Q: What does HSE06 on r2SCAN geometries give for an In atom (bonded to 5 O; 3.56 Å from the defect) at an O vacancy holding one H (charge +1; as H on metal; the missing O was bonded to 4 In; nearest metals In at 2.2 Å, In at 2.3 Å, In at 2.3 Å, In at 2.4 Å and In at 3.6 Å) in amorphous In-Ga mixed oxide with a molar In-to-Ga ratio of 3:1 (remark: such values missed their lab check, which had only other elements; a learned potential made the glass)?
A: The ¹¹⁵In quadrupole coupling C_Q (eQV_zz/h) is -418 MHz.

Q: What does HSE06 on r2SCAN geometries give for an In atom (bonded to 6 O at 2.15 to 2.30 Å) in amorphous InGaZnO_x (In/Ga/Zn molar ratio 3/2/1) (sample 8, generated by quenching, no defect introduced) (remark: such values missed their lab check, which had only other elements; a learned potential made the glass)?
A: The ¹¹⁵In quadrupole coupling C_Q (eQV_zz/h) is 144 MHz.

Task: estimate the LAK on r2SCAN geometries result for an In atom (bonded to 5 O; 3.56 Å from the defect) at an O vacancy (charge +2; the missing O was bonded to 3 In and 1 Ga; nearest metals In at 2.1 Å, Ga at 2.2 Å, In at 2.3 Å, In at 2.6 Å and Ga at 3.4 Å) in amorphous In-Ga oxide (In:Ga = 1:1) (remark: such values missed their lab check, which had only other elements; a learned potential made the glass).
Answer: ¹¹⁵In quadrupole coupling C_Q (eQV_zz/h) 77 MHz

Task: estimate the HSE06 on r2SCAN geometries result for an In atom (bonded to 5 O at 2.11 to 2.21 Å) in amorphous In-Zn mixed oxide with a molar In-to-Zn ratio of 5:1 (sample 7, generated by quenching, no defect introduced) (remark: such values missed their lab check, which had only other elements; a learned potential made the glass).
Answer: ¹¹⁵In quadrupole coupling C_Q (eQV_zz/h) -137 MHz

Q: What does DFT (r2SCAN) give for an In atom (bonded to 5 O at 2.04 to 2.30 Å) in amorphous InGaZnO_x (In/Ga/Zn molar ratio 2/1/3) (sample 7, generated by quenching, no defect introduced) (remark: such values missed their lab check, which had only other elements; a learned potential made the glass)?
A: The ¹¹⁵In quadrupole coupling C_Q (eQV_zz/h) is 396 MHz and the η_Q is 0.38.

Q: What does DFT (r2SCAN) give for an In atom (bonded to 6 O; 3.47 Å from the defect) at an O vacancy (charge +2; the missing O was bonded to 2 In and 2 Ga; nearest metals Ga at 2.1 Å, In at 2.3 Å, Ga at 2.4 Å, In at 2.7 Å and Ga at 3.3 Å) in amorphous InGaZnO_x (In/Ga/Zn molar ratio 2/3/1) (remark: such values missed their lab check, which had only other elements; a learned potential made the glass)?
A: The ¹¹⁵In quadrupole coupling C_Q (eQV_zz/h) is -235 MHz and the η_Q is 0.28.

Task: estimate the LAK on r2SCAN geometries result for an In atom (bonded to 6 O; 3.78 Å from the defect) at an O vacancy holding one H (charge -1; as H on metal; the missing O was bonded to 2 In and 2 Zn; nearest metals Zn at 1.9 Å, In at 2.1 Å, Zn at 2.4 Å, In at 2.5 Å and Zn at 2.9 Å) in amorphous In-Zn mixed oxide with a molar In-to-Zn ratio of 1:2 (remark: such values missed their lab check, which had only other elements; a learned potential made the glass; it may ionize in a larger cell; metals trap two of the electrons, and in HSE06 such forms are almost never as stable as charge +1; includes a lasting rearrangement of the glass; the sign means little, as η is near 1).
Answer: ¹¹⁵In quadrupole coupling C_Q (eQV_zz/h) 99 MHz

Q: What does HSE06 on r2SCAN geometries give for an In atom (bonded to 5 O; to 6 O without the defect; 2.71 Å from the defect) at an O vacancy with one H 2.8 Å away (charge -1; as H on metal; the missing O was bonded to 3 In; the metals nearest to the vacant site are In at 1.4 Å, Zn at 2.0 Å, Zn at 2.4 Å, In at 2.5 Å and Zn at 3.2 Å) in amorphous In-Zn mixed oxide with a molar In-to-Zn ratio of 2:1 (remark: such values missed their lab check, which had only other elements; a learned potential made the glass; the structure isn't a minimum in HSE06; it may ionize in a larger cell; metals trap two of the electrons, and in HSE06 such forms are almost never as stable as charge +1; the sign means little, as η is near 1)?
A: The ¹¹⁵In quadrupole coupling C_Q (eQV_zz/h) is -244 MHz.

Task: estimate the DFT (r2SCAN) result for an In atom (bonded to 6 O at 2.09 to 2.34 Å) in amorphous In-Ga-Zn oxide (In:Ga:Zn = 3:1:1) (defect-free, quenched sample 7) (remark: such values missed their lab check, which had only other elements; a learned potential made the glass).
Answer: ¹¹⁵In quadrupole coupling C_Q (eQV_zz/h) -176 MHz and η_Q 0.63

Task: estimate the DFT (r2SCAN) result for an In atom (bonded to 6 O; 2.88 Å from the defect) at interstitial H (charge +1; as a hydroxyl; nearest metals Zn at 2.3 Å, Zn at 2.4 Å, In at 2.6 Å, In at 2.8 Å and In at 2.9 Å) in amorphous In-Zn mixed oxide with a molar In-to-Zn ratio of 1:3 (remark: such values missed their lab check, which had only other elements; a learned potential made the glass).
Answer: ¹¹⁵In quadrupole coupling C_Q (eQV_zz/h) 247 MHz and η_Q 0.82

Task: estimate the HSE06 on r2SCAN geometries result for an In atom (bonded to 5 O; to 6 O without the defect; 2.52 Å from the defect) at an O vacancy (charge +2; the missing O was bonded to 2 In and 1 Ga; nearest metals In at 2.5 Å, Ga at 2.6 Å, In at 2.6 Å, In at 3.2 Å and In at 3.5 Å) in amorphous In-Ga-Zn oxide (In:Ga:Zn = 4:1:1) (remark: such values missed their lab check, which had only other elements; a learned potential made the glass).
Answer: ¹¹⁵In quadrupole coupling C_Q (eQV_zz/h) 348 MHz

Q: What does HSE06 on r2SCAN geometries give for an In atom (bonded to 6 O; 3.02 Å from the defect) at an O vacancy holding two H (charge 0; as two H on metals; the missing O was bonded to 1 In and 2 Ga; nearest metals Ga at 1.9 Å, Ga at 2.0 Å, In at 2.5 Å, In at 3.1 Å and In at 3.3 Å) in amorphous In-Ga oxide (In:Ga = 2:1) (remark: such values missed their lab check, which had only other elements; a learned potential made the glass; the sign means little, as η is near 1)?
A: The ¹¹⁵In quadrupole coupling C_Q (eQV_zz/h) is 227 MHz.

Q: What does LAK on r2SCAN geometries give for an In atom (bonded to 5 O; 3.62 Å from the defect) at an O vacancy with one H 4.3 Å away (charge +1; as H on metal; the missing O was bonded to 1 In and 2 Ga; the metals nearest to the vacant site are Ga at 1.9 Å, In at 2.0 Å, Ga at 2.3 Å, In at 2.9 Å and Ga at 3.5 Å) in amorphous In-Ga oxide (In:Ga = 1:2) (remark: such values missed their lab check, which had only other elements; a learned potential made the glass; the sign means little, as η is near 1)?
A: The ¹¹⁵In quadrupole coupling C_Q (eQV_zz/h) is 113 MHz.

Q: What does HSE06 on r2SCAN geometries give for an In atom (bonded to 5 O; 3.93 Å from the defect) at an O vacancy with one H 2.1 Å away (charge -1; as H on metal; the missing O was bonded to 3 In and 1 Zn; the metals nearest to the vacant site are Zn at 1.7 Å, In at 1.7 Å, In at 2.1 Å, In at 2.6 Å and Zn at 3.6 Å) in amorphous InGaZnO_x (In/Ga/Zn molar ratio 2/1/2) (remark: such values missed their lab check, which had only other elements; a learned potential made the glass; it may ionize in a larger cell; metals trap two of the electrons, and in HSE06 such forms are almost never as stable as charge +1)?
A: The ¹¹⁵In quadrupole coupling C_Q (eQV_zz/h) is 164 MHz.

Q: What does HSE06 on r2SCAN geometries give for an In atom (bonded to 5 O at 2.08 to 2.36 Å) in amorphous In2O3 (defect-free, quenched sample 7) (remark: such values missed their lab check, which had only other elements; a learned potential made the glass)?
A: The ¹¹⁵In quadrupole coupling C_Q (eQV_zz/h) is 247 MHz.

Task: estimate the DFT (r2SCAN) result for an In atom (bonded to 5 O; to 6 O without the defect; 3.06 Å from the defect) at an O vacancy with two H 3.9 and 4.1 Å away (charge 0; as two H on metals; the missing O was bonded to 3 Ga; the metals nearest to the vacant site are Ga at 2.1 Å, Ga at 2.1 Å, Ga at 2.8 Å, Ga at 2.9 Å and Ga at 2.9 Å) in amorphous In-Ga oxide (In:Ga = 1:5) (remark: such values missed their lab check, which had only other elements; a learned potential made the glass; includes a lasting rearrangement of the glass; the sign means little, as η is near 1).
Answer: ¹¹⁵In quadrupole coupling C_Q (eQV_zz/h) -175 MHz and η_Q 0.90

Task: estimate the HSE06 on r2SCAN geometries result for an In atom (bonded to 5 O at 2.05 to 2.17 Å) in amorphous InGaZnO_x (In/Ga/Zn molar ratio 5/1/6) (sample 5, generated by quenching, no defect introduced) (remark: such values missed their lab check, which had only other elements; a learned potential made the glass).
Answer: ¹¹⁵In quadrupole coupling C_Q (eQV_zz/h) 218 MHz

Q: What does DFT (r2SCAN) give for an In atom (bonded to 5 O at 2.07 to 2.56 Å) in amorphous In-Ga-Zn oxide (In:Ga:Zn = 10:1:1) (defect-free, quenched sample 5) (remark: such values missed their lab check, which had only other elements; a learned potential made the glass)?
A: The ¹¹⁵In quadrupole coupling C_Q (eQV_zz/h) is 237 MHz and the η_Q is 0.37.

Task: estimate the HSE06 on r2SCAN geometries result for an In atom (bonded to 5 O; 3.04 Å from the defect) at interstitial H (charge +1; as a hydroxyl; nearest metals Ga at 2.3 Å, Ga at 2.6 Å, In at 2.8 Å, Zn at 2.9 Å and In at 3.0 Å) in a-InGaZnO4 (cooling rate 3 K/ps) (remark: such values missed their lab check, which had only other elements; a learned potential made the glass; includes a lasting rearrangement of the glass).
Answer: ¹¹⁵In quadrupole coupling C_Q (eQV_zz/h) 152 MHz

Q: What does DFT (r2SCAN) give for an In atom (bonded to 6 O at 2.11 to 2.22 Å) in amorphous In-Ga-Zn oxide (In:Ga:Zn = 1:2:1) (defect-free, quenched sample 8) (remark: such values missed their lab check, which had only other elements; a learned potential made the glass)?
A: The ¹¹⁵In quadrupole coupling C_Q (eQV_zz/h) is -88 MHz and the η_Q is 0.15.

Task: estimate the LAK on r2SCAN geometries result for an In atom (bonded to 6 O; 3.96 Å from the defect) at interstitial H (charge -1; as H on metal; nearest metals Zn at 1.6 Å, Zn at 1.7 Å, In at 3.3 Å, Zn at 3.5 Å and In at 3.6 Å) in amorphous In-Zn mixed oxide with a molar In-to-Zn ratio of 1:1 (remark: such values missed their lab check, which had only other elements; a learned potential made the glass; usually not the lowest form at this charge).
Answer: ¹¹⁵In quadrupole coupling C_Q (eQV_zz/h) -288 MHz

Task: estimate the HSE06 on r2SCAN geometries result for an In atom (bonded to 5 O; to 6 O without the defect; 2.42 Å from the defect) at an O vacancy (charge +2; the missing O was bonded to 2 In and 2 Zn; nearest metals In at 2.2 Å, Zn at 2.2 Å, In at 2.4 Å, Zn at 2.5 Å and Zn at 3.2 Å) in amorphous In-Zn mixed oxide with a molar In-to-Zn ratio of 1:5 (remark: such values missed their lab check, which had only other elements; a learned potential made the glass; the structure isn't a minimum in HSE06).
Answer: ¹¹⁵In quadrupole coupling C_Q (eQV_zz/h) 170 MHz

Q: What does HSE06 on r2SCAN geometries give for an In atom (bonded to 5 O; to 6 O without the defect; 2.49 Å from the defect) at an O vacancy (charge 0; the missing O was bonded to 1 In and 2 Ga; nearest metals Ga at 1.6 Å, Ga at 1.8 Å, In at 2.5 Å, Ga at 3.0 Å and Zn at 3.2 Å) in amorphous InGaZnO_x (In/Ga/Zn molar ratio 1/3/2) (remark: such values missed their lab check, which had only other elements; a learned potential made the glass)?
A: The ¹¹⁵In quadrupole coupling C_Q (eQV_zz/h) is -393 MHz.